Calculated properties

Cu substituting for Ni in RuCoNi2Si8 [Fmmm] (1 in 4) was studied in DFT-r2SCAN, where its lattice constant a equals 7.722 Å, its lattice constant b equals 7.720 Å, its lattice constant c equals 10.80 Å, its mean distance from the doped site to its 8 nearest neighbours equals 2.400 Å and its change in volume per atom equals 0.991 %.
Within DFT-r2SCAN, a S-for-P substitution (SP) in PSbSnZn [Cc, monoclinic] (sublattice concentration 1/8) is found to have a lattice constant a of 8.470 Å, a lattice constant b of 8.503 Å, a lattice constant c of 7.351 Å, a mean distance from the doped site to its 4 nearest neighbours of 2.550 Å and a change in volume per atom of 0.915 %.
A Sb-for-As substitution (SbAs) (site 3 of 3) in ordered In0.125Ga0.875P0.25As0.75 [Cmm2, orthorhombic] (sublattice concentration 1/12) was studied in DFT-r2SCAN, where its lattice constant a equals 8.060 Å, its lattice constant b equals 8.062 Å, its lattice constant c equals 11.38 Å, its mean distance from the doped site to its 4 nearest neighbours equals 2.585 Å and its change in volume per atom equals 1.557 %.
Within DFT-r2SCAN, MgRuO4 [Pnc2] is found to have a lattice constant a of 5.034 Å, a lattice constant b of 4.493 Å and a lattice constant c of 5.561 Å.
Zn substituting for Pt in ScPtGe [Pnma] (1 in 8) was studied in DFT-r2SCAN, where its lattice constant a equals 6.643 Å, its lattice constant b equals 4.216 Å, its lattice constant c equals 7.437 Å, its mean distance from the doped site to its 10 nearest neighbours equals 2.845 Å and its change in volume per atom equals 0.004 %.
Within DFT-r2SCAN, a B-for-C substitution (BC) (site 2 of 4) in C7Hf5Ti2 [P-1, triclinic] (sublattice concentration 1/14) is found to have a lattice constant a of 3.232 Å, a lattice constant b of 7.236 Å, a lattice constant c of 7.915 Å, a mean distance from the doped site to its 6 nearest neighbours of 2.340 Å and a change in volume per atom of 0.717 %.
CoMn2Si [Pmmm, orthorhombic] was studied in DFT-r2SCAN (remark: doubtful), where its lattice constant a equals 2.885 Å, its lattice constant b equals 3.907 Å and its lattice constant c equals 3.982 Å.
I substituting for S (3-fold site) in Ag2Cr2SiS6 [C2/m] (1 in 18) was studied in DFT-r2SCAN (remark: not the ground state), where its lattice constant a equals 6.061 Å, its lattice constant b equals 10.43 Å, its lattice constant c equals 7.234 Å, its mean distance from the doped site to its 3 nearest neighbours equals 2.921 Å and its change in volume per atom equals 1.491 %.
Within DFT-r2SCAN, BaGePdSi2 [I4mm, tetragonal] is found to have a lattice constant a of 4.452 Å and a lattice constant c of 10.41 Å.
Within DFT-r2SCAN, a C-for-As substitution (CAs) in AsCaNSr2 [Imma, orthorhombic] (sublattice concentration 1/6) is found to have a lattice constant a of 7.206 Å, a lattice constant b of 9.400 Å, a lattice constant c of 7.148 Å, a mean distance from the doped site to its 11 nearest neighbours of 3.408 Å and a change in volume per atom of -1.548 %.
Within DFT-r2SCAN, AlBa2O6Ru [R-3m, rhombohedral] (remark: not the ground state) is found to have a lattice constant a of 5.690 Å and a lattice constant c of 27.96 Å.
Within DFT-r2SCAN, Al3As7Ga4 [P1, triclinic] is found to have a lattice constant a of 5.670 Å, a lattice constant b of 6.948 Å and a lattice constant c of 8.969 Å.
CeO [Fm-3m, cubic] was studied in DFT-r2SCAN, where its lattice constant a equals 4.968 Å, its density equals 8.455 g/cm³, its mean distance to the nearest neighbour equals 2.484 Å and its shortest distance between two atoms equals 2.484 Å. When CeO (Fm-3m) is measured, a = 5.089 Å (rock salt, phase prepared at high pressure) and the density is 7.9 g/cm³.
Ba2SmCu3O6 [P4/mmm] was studied in DFT-PBEsol, where its lattice constant a equals 3.838 Å and its lattice constant c equals 11.86 Å. Measurements on it find a = 3.884, c = 11.829 Å (tetragonal, after reduction and catalytic use, oxygen content estimated from cell, X-ray diffraction).
A Cu-for-Pt substitution (CuPt) in AuLa2PtZn4 [Amm2, orthorhombic] (sublattice concentration 1/4) was studied in DFT-r2SCAN, where its lattice constant a equals 7.038 Å, its lattice constant b equals 4.546 Å, its lattice constant c equals 10.04 Å, its mean distance from the doped site to its 9 nearest neighbours equals 2.799 Å and its change in volume per atom equals -0.390 %.
A Fe-for-Ni substitution (FeNi) in CoNiZn2 [Fm-3m, cubic] (sublattice concentration 1/8) was studied in DFT-r2SCAN, where its lattice constant a equals 5.752 Å, its mean distance from the doped site to its 8 nearest neighbours equals 2.550 Å and its change in volume per atom equals 3.408 %.
CaLa3Te4 [Cmmm, orthorhombic] was studied in DFT-r2SCAN, where its lattice constant a equals 9.174 Å, its lattice constant b equals 12.93 Å and its lattice constant c equals 4.556 Å.
A Zr-for-Sb substitution (ZrSb) (next to 6 Se) in Sb2Se2Te [R3m, rhombohedral] (sublattice concentration 1/14) was studied in r2SCAN+rVV10, where its lattice constant a equals 4.144 Å, its lattice constant c equals 29.20 Å, its mean distance from the doped site to its 6 nearest neighbours equals 2.730 Å and its change in volume per atom equals 0.022 %.
Within DFT-r2SCAN, a Li-for-Hg substitution (LiHg) (site 2 of 2) in CdHgMgTe3 [P3m1, trigonal] (sublattice concentration 1/6) is found to have a lattice constant a of 4.599 Å, a lattice constant c of 22.61 Å, a mean distance from the doped site to its 4 nearest neighbours of 2.746 Å and a change in volume per atom of -1.018 %.
Within DFT-r2SCAN, a Mg-for-Pd substitution (MgPd) (4-fold site) in Pd2Si [P31m, trigonal] (sublattice concentration 1/18) is found to have a lattice constant a of 6.586 Å, a lattice constant c of 3.427 Å, a mean distance from the doped site to its 4 nearest neighbours of 2.645 Å and a change in volume per atom of 1.004 %.
Al2NiO4 [I4_1/amd, tetragonal] was studied in DFT-PBEsol, where its lattice constant a equals 5.705 Å and its lattice constant c equals 8.070 Å.
Within DFT-r2SCAN, CaLaSe2 [I4_1/amd, tetragonal] is found to have a lattice constant a of 6.031 Å and a lattice constant c of 12.04 Å.
Al7NiTi4 [Immm, orthorhombic] was studied in DFT-r2SCAN, where its lattice constant a equals 3.873 Å, its lattice constant b equals 7.814 Å, its lattice constant c equals 12.04 Å, its density equals 4.002 g/cm³, its mean distance to the nearest neighbour equals 2.684 Å and its shortest distance between two atoms equals 2.642 Å.
Within DFT-r2SCAN, HfPdSn [P6_3mc, hexagonal] is found to have a lattice constant a of 4.478 Å and a lattice constant c of 6.898 Å.
Al8Ga8N15O [R3m, rhombohedral] was studied in DFT-r2SCAN, where its lattice constant a equals 6.288 Å and its lattice constant c equals 30.84 Å.
Se8Ta3W [Cm, monoclinic] was studied in r2SCAN+D3(BJ), where its lattice constant a equals 13.02 Å, its lattice constant b equals 3.410 Å and its lattice constant c equals 11.83 Å.
NiPt2Ti3 [P2_1/m, monoclinic] was studied in DFT-PBEsol, where its lattice constant a equals 5.274 Å, its lattice constant b equals 4.328 Å, its lattice constant c equals 7.816 Å, its density equals 11.18 g/cm³, its mean distance to the nearest neighbour equals 2.567 Å and its β of the conventional cell equals 99.45 °.
Within DFT-r2SCAN, a Ti-for-Ta substitution (TiTa) in Au4Ta [I4/mmm, tetragonal] (sublattice concentration 1/5) is found to have a lattice constant a of 2.928 Å, a lattice constant c of 20.34 Å, a mean distance from the doped site to its 12 nearest neighbours of 2.871 Å and a change in volume per atom of -0.236 %.
Within DFT-r2SCAN, a Zr-for-Mo substitution (ZrMo) in Al5Mo [P6_322, hexagonal] (sublattice concentration 1/8) is found to have a lattice constant a of 4.895 Å, a lattice constant c of 8.893 Å, a mean distance from the doped site to its 12 nearest neighbours of 2.843 Å and a change in volume per atom of 1.606 %.
Within DFT-r2SCAN, Se substituting for Si in 2H-SiC [P63mc] (1 in 18) is found to have a lattice constant a of 3.107 Å, a lattice constant c of 5.071 Å, a mean distance from the doped site to its 4 nearest neighbours of 2.115 Å and a change in volume per atom of 2.605 %.
Within DFT-r2SCAN, ordered Pb2SnS1.5Te1.5 [P3m1, trigonal] is found to have a lattice constant a of 4.383 Å and a lattice constant c of 21.66 Å.
Within DFT-r2SCAN, ScHfIr2 [I4/mmm] is found to have a lattice constant a of 4.416 Å, a lattice constant c of 6.967 Å, a density of 14.86 g/cm³, a mean distance to the nearest neighbour of 2.812 Å and a shortest distance between two atoms of 2.812 Å.